Relaxed structures from a DFT study of Cu at the coincidence interface of Ir(111) with TiN(001)

They can include metastable forms and reference structures, such as a clean host or a free molecule. Learned potentials proposed many of the starting structures, and made any amorphous part.

A periodic cell (CuIr95N44Ti44), relaxed in r2SCAN with the first 38 atoms held:
184
Lattice="-2.7187 9.4178 0 -10.8748 0 0 0.2571 1.3973 22.3014" pbc="T T T"
N -5.937 3.401 18.472
N -7.629 5.966 18.516
N -6.96 10.257 18.512
N -11.836 6.86 18.606
N -2.69 9.404 18.612
N -8.371 1.734 18.723
N -9.361 8.602 18.7
Ti -6.284 1.342 18.767
Ti -10.405 1.964 18.813
N -1.811 2.458 18.809
Ti -3.92 2.897 18.772
Ti -7.946 3.894 18.773
N -10.057 4.355 18.791
Ti -1.383 4.905 18.84
N -3.48 5.051 18.765
Ti -5.589 5.459 18.767
Ti -9.641 6.406 18.839
Ti -3.129 7.415 18.84
N -5.197 7.61 18.753
Ti -7.311 8.134 18.844
Ti -11.398 8.884 18.81
Ti -4.929 9.83 18.854
Ir -3.888 4.589 20.838
Ir -7.953 2.192 20.867
Ir -2.466 2.212 20.887
Ir -9.377 4.56 20.905
Ir -5.247 6.966 20.889
Ir -9.305 9.245 20.907
Ir -5.199 2.216 21.119
Ir -6.604 4.586 21.119
Ir -7.972 6.931 21.127
Ir -6.56 9.273 21.144
Ir -10.712 6.916 21.18
Ir -2.5 6.92 21.243
Ir -12.048 9.262 21.243
Ir -3.856 9.263 21.194
Ir -10.679 2.202 21.27
Ir -1.155 4.558 21.277
Ir -8.272 2.357 0.949
Ir -9.622 9.416 0.933
Ir -5.514 2.386 0.982
Ir -2.817 2.365 1.037
Ir -9.622 4.714 1.036
Ir -6.872 4.729 0.994
Ir -4.182 4.733 1.006
Ir -8.255 7.074 1.011
Ir -5.519 7.099 1.041
Ir -6.874 9.466 1.006
Ir -10.945 2.379 1.125
Ir -1.433 4.714 1.14
Ir -10.958 7.093 1.088
Ir -2.792 7.063 1.133
Ir -4.165 9.432 1.09
Ir -12.311 9.451 1.106
Ir -6.89 1.587 3.204
Ir -4.191 1.589 3.23
Ir -8.237 3.942 3.214
Ir -5.542 3.94 3.21
Ir -6.894 6.299 3.211
Ir -8.253 8.656 3.202
Ir -9.581 1.598 3.289
Ir -1.452 1.584 3.263
Ir -10.933 3.949 3.312
Ir -2.83 3.933 3.26
Ir -12.301 6.297 3.295
Ir -9.592 6.307 3.267
Ir -4.191 6.288 3.258
Ir -10.948 8.661 3.27
Ir -5.549 8.651 3.251
Ir -2.795 8.65 3.28
Ir -2.821 0.807 5.432
Ir -4.19 3.16 5.441
Ir -5.559 5.512 5.45
Ir -2.803 5.513 5.442
Ir -4.172 7.862 5.433
Ir -8.238 0.806 5.511
Ir -5.559 0.816 5.46
Ir -0.079 0.813 5.472
Ir -9.592 3.17 5.505
Ir -6.906 3.159 5.474
Ir -1.446 3.168 5.455
Ir -10.946 5.527 5.527
Ir -8.257 5.509 5.491
Ir -12.307 7.88 5.502
Ir -9.606 7.869 5.498
Ir -6.919 7.874 5.457
Ir -2.815 2.382 7.615
Ir -4.176 4.738 7.609
Ir -5.547 7.102 7.613
Ir -2.815 7.083 7.634
Ir -4.18 9.428 7.614
Ir -6.915 9.475 7.63
Ir -10.966 2.391 7.654
Ir -8.246 2.384 7.745
Ir -5.549 2.392 7.675
Ir -6.904 4.715 7.702
Ir -1.456 4.737 7.654
Ir -8.265 7.075 7.71
Ir -9.608 9.432 7.734
Ir -12.322 9.451 7.718
Ir -9.582 4.746 7.817
Ir -10.956 7.107 7.801
Ir -4.144 1.576 9.836
Ir -1.452 1.59 9.827
Ir -2.81 3.95 9.832
Ir -4.193 6.292 9.823
Ir -5.581 8.648 9.818
Ir -9.667 1.563 9.901
Cu -6.866 1.58 9.927
Ir -11.025 3.91 9.871
Ir -5.494 3.969 9.86
Ir -6.872 6.309 9.866
Ir -1.534 6.288 9.872
Ir -2.889 8.647 9.855
Ir -8.243 8.668 9.895
Ir -8.236 3.875 10.243
Ir -11.046 8.665 10.184
Ir -9.642 6.29 10.257
Ti -1.755 2.659 12.135
Ti -3.435 5.133 12.111
Ti -5.129 7.584 12.118
Ti -6.849 10.114 12.234
Ti -8.409 1.678 12.293
Ti -5.845 3.297 12.262
Ti -10.181 4.219 12.28
Ti -7.61 5.975 12.287
Ti -11.901 6.866 12.301
Ti -9.348 8.576 12.256
N -11.458 8.956 12.325
Ti -2.782 9.55 12.257
N -8.026 3.826 12.355
N -9.739 6.39 12.375
N -6.307 1.265 12.45
N -7.23 8.05 12.53
N -4.8 9.823 12.544
N -10.554 2.182 12.553
N -3.806 2.99 12.558
N -1.37 4.696 12.596
N -5.507 5.543 12.556
N -3.077 7.22 12.573
N -8.403 1.695 14.45
N -5.916 3.398 14.437
Ti -8.047 3.838 14.441
N -7.641 5.954 14.446
N -9.376 8.539 14.449
Ti -6.284 1.245 14.467
Ti -10.519 2.115 14.531
Ti -3.76 2.945 14.474
N -10.126 4.275 14.518
Ti -1.35 4.732 14.533
Ti -5.513 5.501 14.467
Ti -9.749 6.403 14.453
N -11.851 6.836 14.472
Ti -3.088 7.305 14.492
N -5.162 7.678 14.55
Ti -7.252 8.099 14.469
Ti -11.484 8.961 14.483
N -2.704 9.409 14.466
Ti -4.803 9.832 14.485
N -6.896 10.242 14.451
N -1.73 2.545 14.587
N -3.442 5.105 14.588
Ti -5.924 3.376 16.544
N -6.306 1.268 16.599
Ti -8.388 1.689 16.577
N -3.815 2.974 16.637
N -8.033 3.832 16.575
N -5.535 5.547 16.631
Ti -7.66 6.019 16.577
N -9.74 6.42 16.603
Ti -11.822 6.872 16.61
N -7.276 8.107 16.635
Ti -9.368 8.58 16.58
N -11.466 8.984 16.612
Ti -2.724 9.404 16.623
Ti -6.907 10.197 16.588
N -10.506 2.143 16.697
Ti -1.719 2.559 16.745
Ti -10.13 4.249 16.682
N -1.342 4.679 16.72
Ti -3.442 5.131 16.689
N -3.088 7.253 16.68
Ti -5.18 7.663 16.663
N -4.817 9.807 16.672

A slab (CuIr95N44Ti44), relaxed in r2SCAN with the first 38 atoms held:
184
Lattice="-2.7187 9.4178 0 -10.8748 0 0 0 0 32.82" pbc="T T F"
N -5.937 3.401 12.62
N -4.242 0.839 12.66
N -7.629 5.966 12.664
N -11.836 6.86 12.755
N -9.361 8.602 12.848
N -13.565 9.404 12.761
Ti -6.284 1.342 12.916
N -8.371 1.734 12.872
Ti -3.92 2.897 12.92
Ti -7.946 3.894 12.921
N -10.057 4.355 12.94
N -3.48 5.051 12.913
Ti -5.589 5.459 12.915
N -5.197 7.61 12.901
Ti -2.211 0.412 13.002
Ti -10.405 1.964 12.961
N -1.811 2.458 12.957
Ti -12.258 4.905 12.988
Ti -9.641 6.406 12.987
Ti -3.129 7.415 12.988
Ti -7.311 8.134 12.992
Ti -11.398 8.884 12.959
Ir -7.953 2.192 15.015
Ir -2.466 2.212 15.036
Ir -3.888 4.589 14.987
Ir -5.247 6.966 15.037
Ir -9.377 4.56 15.053
Ir -9.305 9.245 15.056
Ir -5.199 2.216 15.267
Ir -6.604 4.586 15.267
Ir -10.712 6.916 15.329
Ir -7.972 6.931 15.275
Ir -6.56 9.273 15.293
Ir -3.856 9.263 15.343
Ir -10.679 2.202 15.418
Ir -12.03 4.558 15.425
Ir -2.5 6.92 15.391
Ir -12.048 9.262 15.391
N -2.087 0.415 6.53
N -6.296 1.271 6.502
N -10.503 2.131 6.549
N -3.81 2.981 6.518
N -8.035 3.839 6.513
N -5.548 5.546 6.509
N -9.761 6.403 6.523
N -3.079 7.259 6.537
N -7.28 8.116 6.506
N -11.49 8.978 6.527
Ti -5.921 3.41 6.643
N -12.223 4.689 6.553
Ti -4.181 0.846 6.652
Ti -8.407 1.704 6.687
Ti -1.714 2.558 6.711
Ti -10.137 4.263 6.707
Ti -3.439 5.114 6.699
Ti -7.662 5.971 6.651
Ti -11.859 6.83 6.688
Ti -5.176 7.68 6.683
Ti -9.388 8.55 6.672
Ti -13.588 9.407 6.689
N -4.193 0.84 8.61
Ti -6.3 1.263 8.638
N -5.923 3.409 8.592
Ti -8.03 3.842 8.65
Ti -5.545 5.554 8.647
N -7.653 5.977 8.611
N -11.856 6.835 8.649
Ti -7.28 8.116 8.639
N -9.382 8.544 8.644
Ti -2.093 0.406 8.669
N -8.4 1.697 8.658
Ti -10.502 2.127 8.705
N -1.719 2.551 8.704
Ti -3.815 2.979 8.655
N -10.13 4.268 8.693
Ti -12.226 4.69 8.708
N -3.447 5.122 8.682
Ti -9.752 6.413 8.663
Ti -3.083 7.263 8.683
N -5.182 7.691 8.663
Ti -11.484 8.974 8.673
N -13.585 9.401 8.651
Ti -4.189 0.825 10.708
Ti -8.388 1.711 10.732
Ti -5.922 3.411 10.676
Ti -7.658 5.993 10.711
Ti -11.842 6.849 10.745
Ti -9.366 8.563 10.72
Ti -2.725 9.399 10.749
N -2.1 0.4 10.815
N -6.306 1.268 10.757
N -10.501 2.133 10.847
Ti -1.73 2.544 10.841
N -3.815 2.977 10.778
N -8.036 3.837 10.771
Ti -10.124 4.277 10.811
Ti -3.449 5.106 10.776
N -5.542 5.548 10.769
N -9.746 6.417 10.8
N -3.092 7.261 10.819
Ti -5.192 7.665 10.75
N -7.281 8.115 10.782
N -11.469 8.981 10.799
N -12.222 4.689 10.858
Ir -6.645 1.392 17.386
Ir -8.015 3.752 17.403
Ir -5.254 3.781 17.436
Ir -3.897 1.443 17.458
Ir -1.193 1.411 17.54
Ir -2.562 3.759 17.488
Ir -9.366 6.102 17.484
Ir -6.615 6.119 17.451
Ir -3.925 6.13 17.464
Ir -10.704 8.485 17.531
Ir -7.993 8.465 17.469
Ir -5.26 8.494 17.495
Ir -9.339 1.424 17.555
Ir -10.692 3.765 17.581
Ir -12.056 6.106 17.589
Ir -2.541 8.459 17.579
Ir -6.625 2.979 19.649
Ir -10.701 0.629 19.727
Ir -7.97 0.632 19.711
Ir -5.269 0.633 19.66
Ir -2.563 0.63 19.706
Ir -9.32 2.982 19.746
Ir -3.924 2.985 19.691
Ir -1.203 2.978 19.726
Ir -10.688 5.334 19.749
Ir -7.979 5.338 19.676
Ir -5.273 5.333 19.678
Ir -2.568 5.333 19.715
Ir -12.05 7.689 19.742
Ir -9.335 7.692 19.698
Ir -6.627 7.695 19.672
Ir -3.926 7.687 19.714
Ir -10.704 2.201 21.945
Ir -7.978 2.201 21.931
Ir -5.272 2.2 21.923
Ir -2.551 2.199 21.921
Ir -6.621 4.546 21.928
Ir -12.068 4.559 21.945
Ir -9.337 4.556 21.946
Ir -3.917 4.551 21.924
Ir -10.697 6.909 21.944
Ir -7.982 6.898 21.927
Ir -5.276 6.906 21.918
Ir -2.549 6.904 21.937
Ir -12.059 9.268 21.939
Ir -9.335 9.261 21.927
Ir -6.633 9.264 21.921
Ir -3.91 9.26 21.929
Ir -9.337 1.416 24.14
Ir -6.611 1.397 24.145
Ir -3.925 1.402 24.14
Ir -1.199 1.418 24.131
Ir -5.269 3.743 24.15
Ir -10.706 3.763 24.145
Ir -7.983 3.764 24.144
Ir -2.555 3.764 24.13
Ir -12.064 6.127 24.143
Ir -9.338 6.123 24.143
Ir -6.629 6.115 24.128
Ir -3.915 6.12 24.134
Ir -7.986 8.487 24.142
Ir -5.286 8.481 24.136
Ir -2.552 8.478 24.131
Ir -10.689 8.483 24.15
Ir -10.708 0.63 26.305
Ir -8.007 0.628 26.305
Ir -2.529 0.616 26.295
Ir -9.342 2.976 26.312
Ir -6.634 2.986 26.307
Ir -3.909 2.998 26.299
Ir -1.204 2.989 26.305
Ir -7.979 5.327 26.312
Ir -5.278 5.34 26.31
Ir -2.557 5.32 26.304
Ir -10.702 5.357 26.311
Ir -12.065 7.681 26.308
Ir -9.356 7.676 26.305
Ir -6.615 7.676 26.295
Ir -3.917 7.697 26.304
Cu -5.267 0.621 26.401

A slab (CuIr95N44Ti44), relaxed in r2SCAN with the first 38 atoms held:
184
Lattice="-2.7187 9.4178 0 -10.8748 0 0 0 0 32.82" pbc="T T F"
N -5.937 3.401 12.62
N -4.242 0.839 12.66
N -7.629 5.966 12.664
N -11.836 6.86 12.755
N -9.361 8.602 12.848
N -13.565 9.404 12.761
Ti -6.284 1.342 12.916
N -8.371 1.734 12.872
Ti -3.92 2.897 12.92
Ti -7.946 3.894 12.921
N -10.057 4.355 12.94
N -3.48 5.051 12.913
Ti -5.589 5.459 12.915
N -5.197 7.61 12.901
Ti -2.211 0.412 13.002
Ti -10.405 1.964 12.961
N -1.811 2.458 12.957
Ti -12.258 4.905 12.988
Ti -9.641 6.406 12.987
Ti -3.129 7.415 12.988
Ti -7.311 8.134 12.992
Ti -11.398 8.884 12.959
Ir -7.953 2.192 15.015
Ir -2.466 2.212 15.036
Ir -3.888 4.589 14.987
Ir -5.247 6.966 15.037
Ir -9.377 4.56 15.053
Ir -9.305 9.245 15.056
Ir -5.199 2.216 15.267
Ir -6.604 4.586 15.267
Ir -10.712 6.916 15.329
Ir -7.972 6.931 15.275
Ir -6.56 9.273 15.293
Ir -3.856 9.263 15.343
Ir -10.679 2.202 15.418
Ir -12.03 4.558 15.425
Ir -2.5 6.92 15.391
Ir -12.048 9.262 15.391
N -2.088 0.415 6.529
N -6.297 1.272 6.501
N -10.503 2.131 6.549
N -3.811 2.981 6.517
N -8.036 3.839 6.511
N -5.549 5.547 6.508
N -9.762 6.403 6.523
N -3.08 7.259 6.536
N -7.281 8.116 6.505
N -11.49 8.978 6.527
Ti -5.922 3.411 6.642
N -12.225 4.69 6.552
Ti -4.182 0.845 6.651
Ti -8.407 1.703 6.686
Ti -1.715 2.558 6.71
Ti -10.138 4.264 6.706
Ti -3.44 5.115 6.698
Ti -7.663 5.971 6.65
Ti -11.86 6.83 6.687
Ti -5.176 7.681 6.682
Ti -9.389 8.55 6.671
Ti -13.588 9.407 6.688
N -4.194 0.84 8.61
Ti -6.3 1.263 8.638
N -5.923 3.409 8.592
Ti -8.03 3.842 8.649
Ti -5.546 5.555 8.646
N -7.653 5.978 8.61
N -11.857 6.835 8.648
Ti -7.281 8.116 8.639
N -9.383 8.545 8.643
Ti -2.094 0.406 8.669
N -8.401 1.698 8.657
Ti -10.503 2.127 8.704
N -1.72 2.551 8.703
Ti -3.816 2.979 8.654
N -10.131 4.268 8.692
Ti -12.227 4.691 8.707
N -3.448 5.123 8.68
Ti -9.753 6.413 8.662
Ti -3.084 7.263 8.681
N -5.182 7.692 8.662
Ti -11.485 8.974 8.673
N -13.586 9.402 8.65
Ti -4.189 0.825 10.709
Ti -8.389 1.712 10.731
Ti -5.922 3.411 10.676
Ti -7.658 5.993 10.711
Ti -11.843 6.85 10.745
Ti -9.367 8.564 10.72
Ti -2.726 9.398 10.748
N -2.1 0.4 10.813
N -6.307 1.268 10.757
N -10.501 2.133 10.846
Ti -1.731 2.544 10.839
N -3.815 2.977 10.778
N -8.037 3.838 10.771
Ti -10.125 4.277 10.81
Ti -3.45 5.106 10.774
N -5.542 5.548 10.768
N -9.746 6.417 10.8
N -3.092 7.261 10.819
Ti -5.193 7.666 10.75
N -7.282 8.115 10.782
N -11.47 8.981 10.799
N -12.222 4.689 10.858
Ir -6.649 1.388 17.383
Ir -8.016 3.746 17.4
Ir -5.26 3.779 17.437
Ir -3.908 1.435 17.47
Ir -1.191 1.404 17.547
Ir -2.567 3.753 17.484
Ir -9.367 6.101 17.48
Ir -6.618 6.118 17.452
Ir -3.929 6.126 17.462
Ir -10.707 8.48 17.538
Ir -7.996 8.464 17.468
Ir -5.262 8.489 17.496
Ir -9.341 1.421 17.554
Ir -10.694 3.772 17.582
Ir -12.058 6.104 17.586
Ir -2.544 8.455 17.578
Ir -10.703 0.625 19.733
Ir -7.975 0.624 19.716
Ir -5.275 0.629 19.662
Ir -2.568 0.629 19.706
Ir -9.327 2.977 19.735
Ir -6.63 2.975 19.651
Ir -3.925 2.984 19.692
Ir -1.206 2.978 19.713
Ir -7.982 5.328 19.666
Ir -5.279 5.33 19.68
Ir -2.572 5.329 19.712
Ir -12.052 7.686 19.745
Ir -9.338 7.689 19.705
Ir -6.632 7.692 19.676
Ir -3.929 7.681 19.715
Ir -10.691 5.334 19.754
Ir -10.709 2.203 21.938
Ir -7.983 2.185 21.94
Ir -5.276 2.201 21.92
Ir -2.558 2.196 21.923
Ir -9.338 4.549 21.938
Ir -6.631 4.545 21.924
Ir -12.071 4.551 21.939
Ir -3.92 4.551 21.923
Ir -10.701 6.9 21.947
Ir -7.998 6.904 21.939
Ir -5.28 6.903 21.919
Ir -2.54 6.906 21.943
Ir -12.072 9.267 21.939
Ir -9.332 9.262 21.924
Ir -6.635 9.262 21.923
Ir -3.914 9.254 21.93
Ir -9.351 1.404 24.143
Ir -6.634 1.409 24.139
Ir -3.915 1.423 24.124
Ir -1.201 1.415 24.123
Ir -10.709 3.763 24.133
Ir -7.988 3.759 24.147
Ir -5.278 3.76 24.139
Ir -2.56 3.765 24.136
Ir -12.063 6.115 24.149
Ir -6.635 6.111 24.139
Ir -3.921 6.106 24.14
Cu -10.704 8.475 24.086
Ir -7.984 8.475 24.139
Ir -5.28 8.468 24.129
Ir -2.563 8.474 24.139
Ir -9.349 6.119 24.151
Ir -10.706 0.62 26.293
Ir -7.994 0.599 26.274
Ir -5.284 0.616 26.295
Ir -2.557 0.623 26.299
Ir -9.359 2.975 26.31
Ir -6.63 2.971 26.315
Ir -3.92 2.974 26.309
Ir -1.198 2.976 26.304
Ir -10.711 5.349 26.3
Ir -7.998 5.321 26.313
Ir -5.277 5.333 26.313
Ir -2.552 5.326 26.31
Ir -12.061 7.695 26.27
Ir -9.366 7.702 26.274
Ir -6.638 7.686 26.305
Ir -3.918 7.688 26.302

A slab (CuIr96N44Ti44), relaxed in r2SCAN with the first 38 atoms held:
185
Lattice="-2.7187 9.4178 0 -10.8748 0 0 0 0 32.82" pbc="T T F"
N -5.937 3.401 12.62
N -4.242 0.839 12.66
N -7.629 5.966 12.664
N -11.836 6.86 12.755
N -9.361 8.602 12.848
N -13.565 9.404 12.761
Ti -6.284 1.342 12.916
N -8.371 1.734 12.872
Ti -3.92 2.897 12.92
Ti -7.946 3.894 12.921
N -10.057 4.355 12.94
N -3.48 5.051 12.913
Ti -5.589 5.459 12.915
N -5.197 7.61 12.901
Ti -2.211 0.412 13.002
Ti -10.405 1.964 12.961
N -1.811 2.458 12.957
Ti -12.258 4.905 12.988
Ti -9.641 6.406 12.987
Ti -3.129 7.415 12.988
Ti -7.311 8.134 12.992
Ti -11.398 8.884 12.959
Ir -7.953 2.192 15.015
Ir -2.466 2.212 15.036
Ir -3.888 4.589 14.987
Ir -5.247 6.966 15.037
Ir -9.377 4.56 15.053
Ir -9.305 9.245 15.056
Ir -5.199 2.216 15.267
Ir -6.604 4.586 15.267
Ir -10.712 6.916 15.329
Ir -7.972 6.931 15.275
Ir -6.56 9.273 15.293
Ir -3.856 9.263 15.343
Ir -10.679 2.202 15.418
Ir -12.03 4.558 15.425
Ir -2.5 6.92 15.391
Ir -12.048 9.262 15.391
N -2.087 0.414 6.53
N -6.296 1.27 6.502
N -10.503 2.131 6.549
N -3.811 2.98 6.518
N -8.035 3.838 6.513
N -5.548 5.546 6.509
N -9.761 6.402 6.523
N -3.079 7.258 6.537
N -7.28 8.116 6.506
N -11.49 8.977 6.527
Ti -5.921 3.41 6.643
N -12.224 4.689 6.553
Ti -4.182 0.845 6.652
Ti -8.407 1.703 6.687
Ti -1.714 2.557 6.711
Ti -10.137 4.263 6.707
Ti -3.439 5.114 6.699
Ti -7.662 5.97 6.651
Ti -11.859 6.83 6.688
Ti -5.176 7.68 6.683
Ti -9.388 8.549 6.672
Ti -13.588 9.407 6.689
N -4.193 0.839 8.61
Ti -6.3 1.263 8.638
N -5.923 3.409 8.592
Ti -8.03 3.841 8.649
Ti -5.545 5.554 8.647
N -7.653 5.977 8.611
N -11.856 6.834 8.649
Ti -7.28 8.116 8.639
N -9.382 8.544 8.644
Ti -2.094 0.406 8.669
N -8.4 1.697 8.658
Ti -10.502 2.127 8.705
N -1.719 2.55 8.704
Ti -3.815 2.978 8.655
N -10.13 4.267 8.693
Ti -12.226 4.69 8.708
N -3.447 5.122 8.682
Ti -9.752 6.412 8.663
Ti -3.083 7.263 8.683
N -5.182 7.691 8.663
Ti -11.484 8.974 8.673
N -13.585 9.401 8.651
Ti -4.189 0.824 10.708
Ti -8.388 1.711 10.732
Ti -5.922 3.41 10.676
Ti -7.658 5.993 10.711
Ti -11.842 6.849 10.745
Ti -9.366 8.563 10.719
Ti -2.725 9.398 10.749
N -2.1 0.399 10.814
N -6.306 1.267 10.756
N -10.501 2.133 10.847
Ti -1.73 2.543 10.84
N -3.815 2.976 10.778
N -8.036 3.837 10.771
Ti -10.124 4.277 10.811
Ti -3.45 5.105 10.776
N -5.542 5.547 10.769
N -9.746 6.417 10.8
N -3.092 7.261 10.819
Ti -5.193 7.665 10.751
N -7.281 8.115 10.782
N -11.47 8.98 10.799
N -12.222 4.689 10.858
Ir -6.646 1.391 17.389
Ir -8.016 3.748 17.401
Ir -5.255 3.778 17.439
Ir -3.898 1.442 17.46
Ir -1.195 1.411 17.541
Ir -2.565 3.76 17.49
Ir -9.367 6.104 17.483
Ir -6.615 6.119 17.451
Ir -3.927 6.129 17.464
Ir -10.706 8.484 17.534
Ir -7.994 8.465 17.469
Ir -5.261 8.493 17.496
Ir -9.34 1.423 17.555
Ir -10.692 3.767 17.575
Ir -12.056 6.107 17.588
Ir -2.542 8.459 17.58
Ir -10.701 0.627 19.729
Ir -7.973 0.631 19.715
Ir -5.271 0.63 19.659
Ir -2.563 0.628 19.71
Ir -9.327 2.983 19.738
Ir -6.629 2.978 19.654
Ir -3.924 2.986 19.69
Ir -1.198 2.979 19.716
Ir -7.98 5.331 19.666
Ir -5.277 5.334 19.679
Ir -2.57 5.334 19.715
Ir -12.053 7.69 19.744
Ir -9.335 7.691 19.702
Ir -6.63 7.693 19.676
Ir -3.928 7.685 19.716
Ir -10.687 5.338 19.751
Ir -10.71 2.204 21.941
Ir -7.976 2.2 21.933
Ir -5.269 2.203 21.916
Ir -2.561 2.2 21.919
Ir -12.069 4.548 21.936
Ir -6.626 4.547 21.927
Ir -9.339 4.552 21.942
Ir -3.916 4.552 21.927
Ir -10.701 6.905 21.949
Ir -7.985 6.899 21.931
Ir -5.277 6.906 21.921
Ir -2.549 6.9 21.937
Ir -12.062 9.266 21.943
Ir -9.337 9.262 21.927
Ir -6.634 9.264 21.923
Ir -3.913 9.26 21.93
Ir -9.345 1.408 24.148
Ir -6.633 1.406 24.144
Ir -3.917 1.409 24.132
Ir -1.191 1.408 24.138
Ir -10.705 3.765 24.145
Ir -7.987 3.762 24.148
Ir -5.274 3.761 24.139
Ir -2.557 3.765 24.137
Ir -6.63 6.117 24.133
Ir -3.917 6.124 24.14
Ir -10.708 8.479 24.15
Ir -7.993 8.471 24.136
Ir -5.274 8.472 24.134
Ir -2.55 8.477 24.139
Ir -12.069 6.127 24.15
Ir -9.344 6.123 24.151
Ir -10.748 0.648 26.328
Ir -7.951 0.647 26.338
Ir -5.266 0.619 26.309
Ir -2.562 0.628 26.303
Ir -9.349 2.991 26.319
Ir -6.625 2.981 26.315
Ir -3.915 2.98 26.307
Ir -1.202 2.983 26.305
Ir -10.708 5.332 26.311
Ir -7.985 5.334 26.316
Ir -5.275 5.329 26.309
Ir -2.559 5.33 26.308
Ir -12.073 7.648 26.33
Ir -9.338 7.685 26.321
Ir -6.632 7.681 26.308
Ir -3.925 7.691 26.31
Cu -12.073 9.263 28.233

A slab (CuIr96N44Ti44), relaxed in r2SCAN with the first 38 atoms held:
185
Lattice="-2.7187 9.4178 0 -10.8748 0 0 0 0 32.82" pbc="T T F"
N -5.937 3.401 12.62
N -4.242 0.839 12.66
N -7.629 5.966 12.664
N -11.836 6.86 12.755
N -9.361 8.602 12.848
N -13.565 9.404 12.761
Ti -6.284 1.342 12.916
N -8.371 1.734 12.872
Ti -3.92 2.897 12.92
Ti -7.946 3.894 12.921
N -10.057 4.355 12.94
N -3.48 5.051 12.913
Ti -5.589 5.459 12.915
N -5.197 7.61 12.901
Ti -2.211 0.412 13.002
Ti -10.405 1.964 12.961
N -1.811 2.458 12.957
Ti -12.258 4.905 12.988
Ti -9.641 6.406 12.987
Ti -3.129 7.415 12.988
Ti -7.311 8.134 12.992
Ti -11.398 8.884 12.959
Ir -7.953 2.192 15.015
Ir -2.466 2.212 15.036
Ir -3.888 4.589 14.987
Ir -5.247 6.966 15.037
Ir -9.377 4.56 15.053
Ir -9.305 9.245 15.056
Ir -5.199 2.216 15.267
Ir -6.604 4.586 15.267
Ir -10.712 6.916 15.329
Ir -7.972 6.931 15.275
Ir -6.56 9.273 15.293
Ir -3.856 9.263 15.343
Ir -10.679 2.202 15.418
Ir -12.03 4.558 15.425
Ir -2.5 6.92 15.391
Ir -12.048 9.262 15.391
Cu -6.537 1.774 4.722
N -2.081 0.409 6.533
N -6.249 1.16 6.519
N -10.505 2.135 6.545
N -3.793 2.993 6.53
N -8.057 3.876 6.549
N -5.549 5.553 6.502
N -9.763 6.404 6.53
N -3.076 7.258 6.542
N -7.274 8.108 6.516
N -11.498 8.971 6.536
Ti -4.142 0.817 6.646
Ti -8.488 1.72 6.637
Ti -5.915 3.531 6.582
N -12.224 4.694 6.561
Ti -1.7 2.576 6.713
Ti -10.132 4.292 6.712
Ti -3.412 5.118 6.7
Ti -7.679 5.98 6.659
Ti -11.864 6.838 6.695
Ti -5.179 7.651 6.69
Ti -9.38 8.512 6.674
Ti -2.734 9.382 6.687
N -4.189 0.838 8.609
Ti -6.302 1.294 8.602
N -8.401 1.702 8.638
Ti -3.833 2.972 8.645
N -5.924 3.415 8.574
Ti -8.019 3.826 8.649
N -7.654 5.98 8.616
Ti -7.276 8.126 8.649
N -9.381 8.546 8.648
Ti -2.092 0.415 8.671
Ti -10.497 2.122 8.708
N -1.72 2.555 8.705
N -10.13 4.268 8.697
Ti -1.355 4.688 8.717
N -3.443 5.124 8.684
Ti -5.54 5.542 8.656
Ti -9.762 6.411 8.675
N -11.858 6.837 8.654
Ti -3.081 7.27 8.692
N -5.18 7.691 8.667
Ti -11.479 8.992 8.67
N -13.587 9.402 8.651
Ti -4.191 0.828 10.707
N -6.305 1.265 10.74
Ti -8.391 1.705 10.733
Ti -5.917 3.426 10.677
Ti -7.66 5.999 10.713
Ti -11.839 6.857 10.746
Ti -9.364 8.56 10.722
N -2.1 0.399 10.814
N -10.5 2.134 10.847
Ti -1.727 2.545 10.839
N -3.815 2.979 10.776
N -8.037 3.839 10.771
Ti -10.124 4.281 10.813
Ti -3.444 5.107 10.779
N -5.542 5.546 10.773
N -9.745 6.421 10.805
N -3.092 7.261 10.823
Ti -5.197 7.658 10.75
N -7.281 8.116 10.786
N -11.47 8.984 10.798
Ti -2.733 9.396 10.751
N -12.221 4.691 10.862
Ir -6.643 1.392 17.389
Ir -8.012 3.749 17.401
Ir -5.252 3.781 17.437
Ir -3.895 1.444 17.459
Ir -1.192 1.411 17.539
Ir -2.561 3.761 17.49
Ir -9.364 6.105 17.483
Ir -6.611 6.121 17.451
Ir -3.924 6.131 17.464
Ir -10.702 8.486 17.533
Ir -7.991 8.466 17.47
Ir -5.258 8.495 17.497
Ir -9.335 1.424 17.554
Ir -10.688 3.768 17.574
Ir -12.053 6.108 17.588
Ir -2.539 8.46 17.58
Ir -10.697 0.631 19.729
Ir -7.967 0.633 19.714
Ir -5.265 0.633 19.658
Ir -2.559 0.632 19.71
Ir -9.322 2.986 19.737
Ir -6.622 2.98 19.653
Ir -3.919 2.986 19.694
Ir -1.195 2.982 19.717
Ir -10.683 5.337 19.749
Ir -7.974 5.332 19.666
Ir -5.271 5.335 19.681
Ir -2.565 5.333 19.715
Ir -12.048 7.691 19.743
Ir -9.33 7.693 19.702
Ir -6.624 7.695 19.676
Ir -3.923 7.687 19.716
Ir -10.7 2.206 21.94
Ir -7.972 2.202 21.933
Ir -5.266 2.203 21.923
Ir -2.548 2.2 21.925
Ir -6.619 4.55 21.927
Ir -12.061 4.557 21.942
Ir -9.331 4.555 21.94
Ir -3.91 4.554 21.927
Ir -10.693 6.91 21.948
Ir -7.978 6.902 21.931
Ir -5.27 6.908 21.921
Ir -2.543 6.905 21.937
Ir -12.055 9.269 21.941
Ir -9.332 9.262 21.927
Ir -6.627 9.265 21.922
Ir -3.904 9.26 21.93
Ir -9.337 1.415 24.144
Ir -6.619 1.412 24.139
Ir -3.908 1.413 24.134
Ir -1.188 1.415 24.134
Ir -10.699 3.769 24.143
Ir -7.976 3.767 24.147
Ir -5.265 3.765 24.143
Ir -2.549 3.768 24.14
Ir -12.061 6.124 24.147
Ir -9.335 6.122 24.149
Ir -6.622 6.118 24.136
Ir -3.909 6.122 24.139
Ir -10.695 8.479 24.145
Ir -7.98 8.475 24.136
Ir -5.269 8.476 24.134
Ir -2.546 8.478 24.135
Ir -10.704 0.629 26.307
Ir -7.98 0.629 26.315
Ir -5.264 0.622 26.312
Ir -2.546 0.629 26.306
Ir -9.341 2.983 26.315
Ir -6.623 2.978 26.318
Ir -3.907 2.979 26.31
Ir -1.188 2.982 26.308
Ir -10.702 5.337 26.312
Ir -7.981 5.335 26.317
Ir -5.265 5.333 26.311
Ir -2.546 5.339 26.311
Ir -12.063 7.693 26.309
Ir -9.338 7.693 26.316
Ir -6.624 7.686 26.309
Ir -3.907 7.694 26.306
